DFT results

* Sr2N (R-3m): r2SCAN+rVV10 heat of formation -0.7 eV/atom
* ThPdSn (No. 216), (100)-oriented surface: DFT-r2SCAN surface energy 1.2 J m⁻²
* Na2LiTlP2O7 (No. 20): DFT-HSE06 computed Eg 5.3 eV
* Sr3LaBiSe3 (No. 217): DFT-r2SCAN bulk modulus K 45 GPa
* TlY2BiO7 (P-1): DFT-r2SCAN magnetic moment per atom 0.0 μB per atom
* pyrite-type PdAs2, (100)-oriented surface, slab: large: DFT-r2SCAN ΔE_O* (r2SCAN) 1.25 eV, ΔE_ads(CO) at the r²SCAN level -0.61 eV, r2SCAN adsorption energy of O relative to that of CO 1.86 eV
* RbAu5 (No. 191): DFT-r2SCAN ρ 13.47 g/cm3, signed distance to the hull of all other phases (positive above) -43 meV per atom, cohesive energy Ec 3.19 eV/atom, electronic density of states at the Fermi level N(EF) 0.22 per eV per atom
* HfZrO4 (Pban): DFT-HSE06 computed lowest direct bandgap 6.03 eV, bandgap calculated with spin–orbit coupling (SOC) 5.96 eV
* K4SnS4 (P-43n): r2SCAN+rVV10 ρ 2.46 g/cm3, signed distance to the hull of all other phases (positive above) -41 meV per atom, cohesive energy Ec 3.41 eV/atom
* Sr5Ta6O20 (No. 2): DFT-HSE06 computed Eg 4.4 eV
* GaS (No. 166): r2SCAN+rVV10 heat of formation -0.8 eV/atom; vs observed: GaS (P63/mmc): formation enthalpy -196 kJ/mol
* SrMnHf2S6 (No. 12): DFT-r2SCAN ρ 4.62 g/cm3, signed distance to the hull of all other phases (positive above) 6 meV per atom, cohesive energy Ec 5.36 eV/atom
* NiAu3Al8 (Pm-3m): DFT-r2SCAN ρ 6.92 g/cm3, signed distance to the hull of all other phases (positive above) 11 meV per atom, cohesive energy Ec 4.12 eV/atom, electronic density of states at the Fermi level N(EF) 0.32 per eV per atom
* rhombohedral AlF3, Cl_i center: r2SCAN, against HSE06's band edges donor depth below Ec 7.30 eV, acceptor ionization energy 5.46 eV, ionisation energy of the defect's deepest level with respect to the closer band edge 5.05 eV
* CsLa7Al4Si4As2Te2 (R-3m): r2SCAN+rVV10 heat of formation -1.1 eV/atom
* Tl2Zr2O7 (No. 227): DFT-r2SCAN modulus of elasticity in shear 49 GPa, E 131 GPa